Simulation summary

At the DD-PBE0 level, interstitial hydrogen in amorphous InGaZnO4 (168-atom sample no. 1, Fermi level at the conduction band minimum, against ½H2) (remark: a learned potential made the glass; not checked against measurements; includes a lasting rearrangement of the glass) shows a formation energy of a hydroxyl with two nearby trapped electrons at the most stable site in charge state -1 of -0.51 eV.
At the DFT-HSE06 level, H_i defect in amorphous In-Ga-Zn oxide, cation ratio In:Ga:Zn = 10:1:1 (177-atom sample no. 2, Fermi level at the conduction band minimum, against ½H2) (remark: a learned potential made the glass; not checked against measurements) shows a formation energy of the energetically most favourable site, charge +1 of -1.79 eV and a formation energy at the most stable site in charge state -1 (hydride only at charge -1) of 0.75 eV.
At the HSE06 (relaxed in HSE06) level, H_i defect in amorphous In-Ga oxide, cation ratio In:Ga = 1:1 (180-atom sample no. 6, Fermi level at the conduction band minimum, against ½H2) (remark: a learned potential made the glass; not checked against measurements) shows a formation energy of the energetically most favourable site, charge +1 of -0.99 eV and a formation energy at the most stable site in charge state -1 (hydride only at charge -1) of 0.91 eV.
At the DD-PBE0 level, an O vacancy in amorphous In-Ga-Zn oxide (In:Ga:Zn = 2:1:1) (171-atom sample no. 5, Fermi level at the conduction band minimum, against ½O2) (remark: a learned potential made the glass; not checked against measurements; corrected for the glass's own relaxation) shows a formation energy of the energetically most favourable site, charge +2 of 2.89 eV.
According to DD-PBE0, H_i defect in amorphous Ga-Zn oxide, cation ratio Ga:Zn = 1:1 (162-atom sample no. 3, Fermi level at the conduction band minimum, against ½H2) (remark: a learned potential made the glass; not checked against measurements) has a formation energy of the energetically most favourable site, charge +1 of -0.03 eV and a formation energy at the most stable site in charge state -1 (hydride only at charge -1) of -0.96 eV.
At the DFT-r2SCAN level, interstitial hydrogen in amorphous In2O3 (180-atom sample no. 7, Fermi level at the conduction band minimum, against ½H2) (remark: a learned potential made the glass; not checked against measurements; corrected for the glass's own relaxation) shows a formation energy of the energetically most favourable site, charge +1 of -1.88 eV.
According to HISS, oxygen vacancy in amorphous In–Zn–O (In:Zn = 2:1) (168-atom sample no. 5, Fermi level at the conduction band minimum, against ½O2) (remark: a learned potential made the glass; not checked against measurements; corrected for the glass's own relaxation) has a formation energy of the energetically most favourable site, charge +2 of 2.21 eV.
At the DFT-HSE06 level, oxygen vacancy in amorphous In–Zn–O (In:Zn = 1:2) (156-atom sample no. 2, Fermi level at the conduction band minimum, against ½O2) (remark: a learned potential made the glass; not checked against measurements; corrected for the glass's own relaxation) shows a formation energy of the energetically most favourable site, charge +2 of 1.55 eV and a formation energy of the energetically most favourable site, charge 0 of 2.28 eV.
At the DFT-HSE06 level, H_i defect in amorphous In-Ga-Zn oxide, cation ratio In:Ga:Zn = 2:3:1 (174-atom sample no. 6, Fermi level at the conduction band minimum, against ½H2) (remark: a learned potential made the glass; not checked against measurements; includes a lasting rearrangement of the glass) shows a formation energy of a hydroxyl with two nearby trapped electrons at the most stable site in charge state -1 of -0.59 eV.
According to DD-PBE0, oxygen vacancy in amorphous indium–gallium–zinc oxide (In:Ga:Zn atomic ratio 3:1:2) (168-atom sample no. 5, Fermi level at the conduction band minimum, against ½O2) (remark: a learned potential made the glass; not checked against measurements) has a formation energy of the energetically most favourable site, charge +2 of 2.59 eV and a formation energy of the energetically most favourable site, charge 0 of 2.43 eV.
At the HSE06 (relaxed in HSE06) level, H_i defect in amorphous In-Ga-Zn oxide, cation ratio In:Ga:Zn = 1:2:1 (171-atom sample no. 1, Fermi level at the conduction band minimum, against ½H2) (remark: a learned potential made the glass; not checked against measurements; includes a lasting rearrangement of the glass) shows a formation energy of a hydroxyl with two nearby trapped electrons at the most stable site in charge state -1 of 0.22 eV.
At the DD-PBE0 level, oxygen vacancy in amorphous indium–gallium–zinc oxide (In:Ga:Zn atomic ratio 4:2:3) (168-atom sample no. 4, Fermi level at the conduction band minimum, against ½O2) (remark: a learned potential made the glass; not checked against measurements) shows a formation energy of the energetically most favourable site, charge +2 of 2.67 eV and a formation energy of the energetically most favourable site, charge 0 of 2.56 eV.
According to DFT-HSE06, H_i defect in amorphous Ga-Zn oxide, cation ratio Ga:Zn = 1:5 (150-atom sample no. 4, Fermi level at the conduction band minimum, against ½H2) (remark: a learned potential made the glass; not checked against measurements) has a formation energy of the energetically most favourable site, charge +1 of -0.71 eV and a formation energy at the most stable site in charge state -1 (hydride only at charge -1) of 0.10 eV.
According to HISS, oxygen vacancy in amorphous indium–gallium–zinc oxide (In:Ga:Zn atomic ratio 1:1:2) (mean over samples, Fermi level at the conduction band minimum, against ½O2) (remark: a learned potential made the glass; not checked against measurements) has a formation energy of the energetically most favourable site, charge +2 of 3.32 eV and a formation energy of the energetically most favourable site, charge 0 of 2.86 eV.
According to DFT-r2SCAN, oxygen vacancy in amorphous indium–gallium–zinc oxide (In:Ga:Zn atomic ratio 4:1:1) (174-atom sample no. 7, Fermi level at the conduction band minimum, against ½O2) (remark: a learned potential made the glass; not checked against measurements) has a formation energy of the energetically most favourable site, charge +2 of 1.51 eV.
At the DFT-r2SCAN level, H_i defect in amorphous In-Ga oxide, cation ratio In:Ga = 3:1 (180-atom sample no. 6, Fermi level at the conduction band minimum, against ½H2) (remark: a learned potential made the glass; not checked against measurements; includes a lasting rearrangement of the glass) shows a formation energy of a hydroxyl with two nearby trapped electrons at the most stable site in charge state -1 of 0.62 eV.